Crystal & Case & Theory & Remark & Result \\
\hline
Ru_Ni substitutional defect at the Σ5 (210)[001] symmetric tilt GB in NiSi$_2$ (fluorite) & substituting on the most compressed Ni site, one solute atom per 1.30 nm² & r²SCAN & not checked against measurements & solute segregation energy, referenced to a substitutional site in bulk NiSi$_2$ (negative values favour segregation) 0.75 eV \\
bare Cu2O(111) & surface O atom (bonded to 3 Cu, and to Si of the adsorbate; level with the adsorbate-free surface's top heavy atom) beside reacted SiMe3Cl (split into C3H9Si (on Cu and O) and Cl (on Cu)), coverage 0.81 per nm² & r2SCAN ΔSCF on r2SCAN+rVV10 geometries & its lab check passed, but had no case like this; another termination may be more stable; the surface is metastable, as it has a lower form; includes a rearrangement of the slab; other products may be lower & O 1s core ionization energy (relative to the vacuum level of the surface with no adsorbate, calibrated using one experimental peak) 536.94 eV; O 1s CLS relative to the substrate component 1.21 eV; initial-state contribution to the O 1s core-level shift relative to the substrate peak 0.48 eV; O 1s XPS shift due to final-state effects, measured from the substrate's own peak 0.73 eV \\
gas-phase reaction SnCl$_4$ + CH$_3$SH → Sn(CH$_3$S)Cl$_3$ + HCl & - & PBE0-D3(BJ)//ωB97X-D3(BJ) & - & heat of reaction ΔH at 298 K 7.6 kJ mol⁻¹ \\
amorphous oxide of In and Ga in the atomic ratio 1:5 & O atom (bonded to 1 In and 2 Ga at 1.82 to 2.19 Å), defect-free, quenched sample 4 & r²SCAN & such values missed their lab check; a learned potential made the glass & ¹⁷O quadrupolar coupling constant C_Q 5.78 MHz; quadrupolar asymmetry parameter η$_Q$ 0.35 \\
rhombohedral perovskite AlLaO$_3$ & H$_\text{i}$–Sr$_\text{La}$ center, in its lowest form at each charge & HSEsol & not checked against measurements & (+/0) CTL above the VBM 0.09 eV \\
clean monoclinic HfO$_2$(001) slab & surface Hf atom (bonded to 4 O, and to 2 O of the adsorbate; 0.7 Å below the adsorbate-free surface's top heavy atom) beside reacted hexafluoroacetylacetone (enol) (split into C5HF6O2 (on Hf and O) and H (on O)), coverage 0.95 per nm² & HSE06 ΔSCF on r2SCAN+rVV10 geometries & its lab check passed, but had no case like this; the surface is metastable, as it has a lower form; other products may be lower; less sure for a transition metal in a compound & Hf 4f7/2 CLS relative to the substrate component -0.26 eV \\
Si(110) surface with all other sites capped by H & band of the Si-H stretch of SiH bonded to three Si (2 modes per cell) at the reacting site after the step SiH2Cl* → SiH* + HCl(g) (at two bonded surface atoms (Si-SiH2Cl and Si-H)), 1.3 nm² cell & r2SCAN+rVV10 & not checked against measurements; the product may have lower forms & IR band intensity per simulation cell (electric field along the surface normal) 11 km/mol \\
polar orthorhombic (Pca21) ZrO$_2$ with Er on 6.25% of the cation sites and compensating vacancies on 1.56% of the O sites & (001) film at 0% biaxial strain, one quasi-random Zr30Er2O63 cell, uniform polarization reversal through the tetragonal structure & HSE06 on r2SCAN+rVV10 geometries & not checked against measurements & ΔE$_{sw}$ (switching barrier) 31.5 meV per formula unit \\
a single Zn adatom on Pd(111) & - & RPBE & the same calculation in r2SCAN+rVV10 missed its lab check on barriers; the slab's magnetism may be an artefact & adatom migration barrier for hopping in the most favorable direction 0.107 eV \\
diffusion of the pair of substitutional Ti and a vacancy on Si sites in bulk fluorite CoSi2 & - & RPBE & not checked against measurements & E$_m$ 1.87 eV \\
α-cristobalite SiO2(101) with 4.9 F per nm² & ligand transfer F* + HCOOH → HCOO* + HF, which hands HCOO to a top Si atom (originally bonded to 3 O and 1 F), 1.63 nm² cell & r2SCAN+rVV10 & - & oxygen-silicon distance in the transition-state geometry, for the bond that forms 1.72 angstrom; hydrogen-fluorine distance in the transition-state geometry, for the bond that forms 1.07 angstrom; r(H-O) at the TS, bond broken 1.28 angstrom; r(F-Si) at the TS, bond broken 2.03 angstrom; lower bound on the imaginary frequency of the transition state 158 1/cm \\
OH/H-terminated AlN(10$\bar{1}$0) (one OH on each surface Al, one H on each surface N) & band of the O-H stretch of hydrogen-bonded OH bonded to Al and Hf (one mode per cell) at the reacting site after the step O-H* + Hf(NMe2)4 → O-Hf(NMe2)3* + HNMe2, 0.9 nm² cell & r2SCAN+rVV10 & not checked against measurements; noisy force constants; the product may have lower forms & IR band intensity per simulation cell (electric field along the surface normal) 0.3 km/mol \\
H out-diffusion at Si-terminated Mo$_3$Si(110) & 1.5 H atoms/nm², from its most stable site 2.15 to 4.3 Å deep to that up to 2.15 Å deep & RPBE on rescaled rev-vdW-DF2 geometries & not checked against measurements; not the effective barrier, as the route passes a lower minimum that would trap the atom & E$_{TS}$ − E$_{IS}$ without zero-point energy 0.39 eV \\
loss of the Cl ligand (Al(acac)Cl* → Al(acac)* + Cl*) over Al/Ru-terminated RuAl(110) & acac: acetylacetonate & optB88-vdW//rev-vdW-DF2 & this method puts whole depositions too far uphill & ΔE of reaction with adsorbates at infinite separation 0.42 eV \\
SiHCl$_3$(ads) → SiHCl$_2$(ads) + Cl(ads) over Cp-precovered (1.9 per nm²) Co/Si-terminated CoSi(100) & 1.56 nm² cell & RPBE//rev-vdW-DF2 & any barrier to entering the layer is left out; DFT didn't follow the whole path & apparent activation energy relative to the gas-phase reactant 0.78 eV \\
amorphous Ga-Zn oxide (Ga:Zn = 1:1) & Ga atom (bonded to 4 O; 3.36 Å from the defect) at an O vacancy holding one H (charge +1; as H on metal; the missing O was bonded to 2 Ga and 1 Zn; nearest metals Ga at 1.8 Å, Zn at 2.1 Å, Ga at 2.8 Å, Zn at 2.9 Å and Ga at 3.2 Å) & LAK on r2SCAN geometries & such values missed their lab check; a learned potential made the glass & gallium-71 quadrupolar coupling C_Q -17.7 MHz \\